Simulation summary

| Crystal | Symmetry | Functional | Remark | ΔHf [eV atom⁻¹] |
|---|---|---|---|---|
| SrBaAgBi | #216 | vdW-DF3-opt1 | - | -0.7 |
| Sr2IrAgC | #123 | DFT-HSE06 | doubtful: it includes the strain energy of another functional's geometry | -0.2 |
| AlB3N3P | #160 | RPA@r2SCAN | - | -0.7 |
| Ra3Sr3S2O4 | P-1 | DFT-PBEsol | - | -2.3 |
| RbKCa2Sb2 | P4mm | DFT-r2SCAN | - | -1.0 |
| Ta4MoPd | P4/mmm | vdW-DF3-opt1 | doubtful: it includes the strain energy of another functional's geometry | -0.1 |
| BeMgGe2As4 | #121 | PBEsol+D3(BJ) | doubtful: it includes the strain energy of another functional's geometry | -0.1 |
| Ir2CuZn | C2/m | PET-OMat-S (machine-learned potential) | - | 0.0 |
| CsCuS | #194 | WC | - | -0.8 |
| MoRu3RhAl3 | #38 | DFT-HSE06 | doubtful: it includes the strain energy of another functional's geometry | -0.8 |
| TiHf4 | R-3m | DFT-r2SCAN | doubtful | 0.1 |
| SnAu2InSb2 | #115 | DFT-PBEsol | - | -0.1 |
| Sc4BiTe4 | #12 | vdW-DF-cx | doubtful: it includes the strain energy of another functional's geometry | -1.2 |
| Mo3S2Te4 | #156 | rVV10 | - | -0.2 |
| GeSi6C | #156 | DFT-PBEsol | - | 0.3 |
| ZnY2GeO6 | #148 | DFT-r2SCAN | - | -2.8 |